Ca2Rh2ZnSn3 (space group Cm, no. 8)
functional: DFT (r2SCAN)
C44: 61.6 GPa
C55: 37.8 GPa
C66: 27.9 GPa
C15: 2.7 GPa
C25: 1.2 GPa
C35: 5.0 GPa

SrRuTaO6 (space group P312, no. 149)
functional: DFT (r2SCAN)
C11: 227 GPa
C12: 112 GPa
C13: 63.3 GPa
C33: 106 GPa
C44: 40.6 GPa
C15: 16.2 GPa

Y3Mg2Ru (space group Cmmm, no. 65)
functional: DFT (r2SCAN)
C11: 92.5 GPa
C12: 43.8 GPa
C13: 40.3 GPa
C22: 99.6 GPa
C23: 46.1 GPa
C33: 62.0 GPa

Ga3Sn4 (space group C2/m, no. 12)
functional: DFT (r2SCAN)
C11: 83.1 GPa
C12: 37.2 GPa
C13: 43.9 GPa
C22: 84.8 GPa
C23: 45.7 GPa
C33: 77.0 GPa

BiMgF6 (space group R-3, no. 148)
functional: DFT (r2SCAN)
C11: 44.5 GPa
C12: -7.1 GPa
C13: 21.8 GPa
C33: 70.7 GPa
C44: 40.7 GPa
C14: -18.4 GPa

W2Mn3Si (space group P63/mmc, no. 194)
functional: DFT (r2SCAN)
C11: 490 GPa
C12: 150 GPa
C13: 125 GPa
C33: 497 GPa
C44: 133 GPa

ZrTaGe2Sb2 (space group P4mm, no. 99)
functional: DFT (r2SCAN)
C11: 207 GPa
C12: 75.9 GPa
C13: 66.3 GPa
C33: 250 GPa
C44: 77.4 GPa
C66: 111 GPa

Ti4AsTe5 (space group C2/m, no. 12)
functional: DFT (r2SCAN)
C11: 108 GPa
C12: 21.1 GPa
C13: 18.3 GPa
C22: 116 GPa
C23: 39.3 GPa
C33: 102 GPa

MoIrZn (space group P4mm, no. 99)
functional: DFT (r2SCAN)
C11: 466 GPa
C12: 84.2 GPa
C13: 152 GPa
C33: 258 GPa
C44: 146 GPa
C66: 98.0 GPa

AgMnO2 (space group C2/m, no. 12)
functional: r2SCAN+U
C44: 15.8 GPa
C55: 8.2 GPa
C66: 45.7 GPa
C15: 3.0 GPa
C25: 2.8 GPa
C35: 9.3 GPa

Ba3MgAg3 (space group C2/m, no. 12)
functional: DFT (r2SCAN)
C44: 13.0 GPa
C55: 12.0 GPa
C66: 14.0 GPa
C15: -1.7 GPa
C25: 0.5 GPa
C35: -2.1 GPa

NdNi9Si2 (space group I41/amd)
functional: DFT (r2SCAN)
C11: 302 GPa
C12: 134 GPa
C13: 125 GPa
C33: 304 GPa
C44: 82.7 GPa
C66: 86.1 GPa

Gd2GeO5 (space group P21/c, no. 14)
functional: DFT (r2SCAN)
C11: 198 GPa
C12: 107 GPa
C13: 53.6 GPa
C22: 244 GPa
C23: 90.2 GPa
C33: 184 GPa

Sc4CNSe2 (space group P2/m)
functional: DFT (r2SCAN)
C44: 94.5 GPa
C55: 93.8 GPa
C66: 87.1 GPa
C15: -8.1 GPa
C25: 7.8 GPa
C35: 0.2 GPa

Ti7S12 (space group P-1, no. 2)
functional: DFT (r2SCAN)
C24: 0.3 GPa
C25: -0.5 GPa
C26: -0.3 GPa
C34: -0.4 GPa
C35: 0.3 GPa
C36: -0.4 GPa

Ta4BTe5 (space group C2/m)
functional: DFT (r2SCAN)
C46: -4.4 GPa

Na3CrF6 (space group P21/c, no. 14)
functional: r2SCAN+U
C11: 87.1 GPa
C12: 42.4 GPa
C13: 29.7 GPa
C22: 108 GPa
C23: 31.8 GPa
C33: 91.7 GPa

double perovskite Sr2GdNbO6
functional: DFT (r2SCAN)
C44: 76.0 GPa
C55: 66.8 GPa
C66: 81.9 GPa
C15: -1.5 GPa
C25: 8.4 GPa
C35: -9.8 GPa

ZrTiCo4 (space group F-43m, no. 216)
functional: DFT (r2SCAN)
C11: 246 GPa
C12: 132 GPa
C44: 91.1 GPa

Mn3Pd4Pt (space group Cmmm, no. 65)
functional: DFT (r2SCAN)
C11: 216 GPa
C12: 144 GPa
C13: 131 GPa
C22: 215 GPa
C23: 115 GPa
C33: 209 GPa

Mn2ScInO6 (space group R3, no. 146)
functional: r2SCAN+U
C11: 303 GPa
C12: 151 GPa
C13: 112 GPa
C33: 232 GPa
C44: 74.1 GPa
C14: 8.3 GPa

ZrTaV2Ge2 (space group P4mm, no. 99)
functional: DFT (r2SCAN)
C11: 211 GPa
C12: 184 GPa
C13: 88.3 GPa
C33: 334 GPa
C44: 87.0 GPa
C66: 167 GPa

ScGeTaO6 (space group P42nm, no. 102)
functional: DFT (r2SCAN)
C11: 298 GPa
C12: 187 GPa
C13: 148 GPa
C33: 493 GPa
C44: 107 GPa
C66: 219 GPa

Ba5RhIn (space group C2/c, no. 15)
functional: DFT (r2SCAN)
remark: elastically unstable
C11: 26.7 GPa
C12: 8.4 GPa
C13: 8.5 GPa
C22: 19.3 GPa
C23: 9.3 GPa
C33: 24.2 GPa

La3YP4 (space group P2/c, no. 13)
functional: r2SCAN+rVV10
C44: 64.2 GPa
C55: 64.1 GPa
C66: 51.3 GPa
C15: -18.1 GPa
C25: 17.7 GPa
C35: 0.0 GPa

BaSr3Bi4O12 (space group P1, no. 1)
functional: DFT (r2SCAN)
C11: 183 GPa
C12: 97.6 GPa
C13: 79.4 GPa
C22: 192 GPa
C23: 74.8 GPa
C33: 188 GPa

ZrNb2Mo (space group Immm, no. 71)
functional: DFT (r2SCAN)
C44: 74.3 GPa
C55: 58.3 GPa
C66: 13.4 GPa

spinel MgRh2O4 (space group Fd-3m, no. 227)
functional: DFT (r2SCAN)
C11: 247 GPa
C12: 159 GPa
C44: 69.0 GPa

ScRhPtCu (space group Pmmm, no. 47)
functional: DFT (r2SCAN)
C44: 111 GPa
C55: 96.2 GPa
C66: 89.5 GPa

Ba2RhIn2 (space group C2/m)
functional: DFT (r2SCAN)
C11: 38.3 GPa
C12: 24.3 GPa
C13: 19.6 GPa
C22: 41.6 GPa
C23: 32.4 GPa
C33: 67.4 GPa

Ag2SbAsS4 (space group Imma, no. 74)
functional: DFT (r2SCAN)
C44: 23.4 GPa
C55: 22.9 GPa
C66: 26.4 GPa

V2Si2O7 (space group P-1, no. 2)
functional: r2SCAN+U
C24: 31.5 GPa
C25: -1.8 GPa
C26: 26.7 GPa
C34: 10.3 GPa
C35: 27.7 GPa
C36: -0.5 GPa